DFT results

Q: What does r2SCAN give for Ga3Al3As2P4 (Cm) (remark: doubtful: it includes the strain energy of another functional's geometry)?
A: The ΔH_mix relative to GaAlAs2 (P1) and GaAlP2 (P1) is 6.179 meV/atom.